Calculated properties

Compound	Symmetry	Case	Functional	Remark	Result
CoFe₅Rh₂	I4/mmm	-2.25% biaxial (001) strain at constant perpendicular cell length	r²SCAN	-	density of states within about 0.2 eV of the Fermi level 0.303 states/eV per atom; spin polarisation near the Fermi level -21.51 %; largest spin moment on one atom 3.158 μB; energy relative to the unstrained cell 19.07 meV/atom; mean in-plane stress, positive in tension -11.44 GPa
GeNi₆Pt	P-6m2	ferromagnetic (0001) planes stacked antiferromagnetically	GGA-PBEsol	-	density of states within about 0.2 eV of the Fermi level 1.526 states/eV per atom; spin polarisation near the Fermi level -39.33 %; largest spin moment on one atom 0.300 μB; energy relative to the ferromagnetic start 0.00 meV per Ni atom
Cl₆CuNa₂Sn	R3	pressure: 2 GPa	HSE	-	density of states within about 0.2 eV of the Fermi level 0.178 states/eV per atom
A15 tantalum metal	-	-	DFT-LDA	-	density of states within about 0.2 eV of the Fermi level 1.050 states/eV per atom
Pd₃Pt₂	I4/mmm	-	PBEsol+SOC	-	density of states within about 0.2 eV of the Fermi level 1.769 states/eV per atom
Hf₂Si₂V	P4/mbm	-	r²SCAN	-	density of states within about 0.2 eV of the Fermi level 0.448 states/eV per atom
L12 Al₃Pu	-	-	HSE12s	not the ground state; doubtful	density of states within about 0.2 eV of the Fermi level 0.929 states/eV per atom; spin polarisation near the Fermi level 59.99 %; largest spin moment on one atom 4.743 μB
GaInNSb	P3m1	same cell size and shape as InAlNSb	r²SCAN	doubtful: the k-mesh, or the interpolation on it, may be too coarse	density of states within about 0.2 eV of the Fermi level 0.254 states/eV per atom
Al₄Cu₂Rh	Cmmm	+1% equibiaxial strain in (001)	MS-PBEl	-	density of states within about 0.2 eV of the Fermi level 0.238 states/eV per atom
La2Ir3CuTl4	P-4m2	-	optPBE-vdW	-	density of states within about 0.2 eV of the Fermi level 0.429 states/eV per atom
BiNSc₃	Pm-3m	same cell size and shape as Sc₃InN	r2SCAN+SOC	-	density of states within about 0.2 eV of the Fermi level 0.762 states/eV per atom
Au₂CoPdSn₄	C2/m	-2.4% equibiaxial strain in (100)	vdW-DF-C09	-	density of states within about 0.2 eV of the Fermi level 0.567 states/eV per atom
Ge₂TaVZr₂	Immm	-	GGA-PBEsol	-	density of states within about 0.2 eV of the Fermi level 0.510 states/eV per atom
CoAu5In2Bi2	P3m1	at 2 GPa	WC	doubtful	density of states within about 0.2 eV of the Fermi level 0.446 states/eV per atom
HgTe (mercuric telluride)	P6₃/mmc	-	HSE	doubtful: it relaxed to a cell whose proportions differ from the given one's by over 8%	density of states within about 0.2 eV of the Fermi level 0.195 states/eV per atom; mean Fermi velocity 1.764 10⁵ m/s
As₂AuLaZn	P3m1	-	GGA-PBEsol	-	density of states within about 0.2 eV of the Fermi level 0.065 states/eV per atom
Hf₄Ni₃Zn	P4/mmm	-	r2SCAN+rVV10	-	density of states within about 0.2 eV of the Fermi level 0.668 states/eV per atom
CuPdSn₄	P4/mmm	uniaxial [001] strain of +1.5%, laterally clamped	r²SCAN	-	density of states within about 0.2 eV of the Fermi level 0.324 states/eV per atom; energy relative to the unstrained cell 1.672 meV/atom; uniaxial stress, positive in tension 1.608 GPa
Au₂CoSc₃	P4/mmm	-	MGGAC	-	density of states within about 0.2 eV of the Fermi level 0.576 states/eV per atom; spin polarisation near the Fermi level 12.11 %; largest spin moment on one atom 1.427 μB
CaIn₂	P6₃/mmc	-	GGA-PBEsol	-	density of states within about 0.2 eV of the Fermi level 0.170 states/eV per atom
zinc-blende tantalum monocarbide	-	-	GGA-PBEsol	-	density of states within about 0.2 eV of the Fermi level 0.354 states/eV per atom; mean Fermi velocity 7.068 10⁵ m/s
Ag₇Ir	Fm-3m	pressure: 9 GPa	LDA (VWN)	-	density of states within about 0.2 eV of the Fermi level 0.413 states/eV per atom
AsB₄N₃	Amm2	-	GGA-PBEsol	-	density of states within about 0.2 eV of the Fermi level 0.034 states/eV per atom
Sc3VCo4	R-3m	-	r²SCAN	doubtful	density of states within about 0.2 eV of the Fermi level 0.401 states/eV per atom; spin polarisation near the Fermi level 55.21 %; largest spin moment on one atom 1.353 μB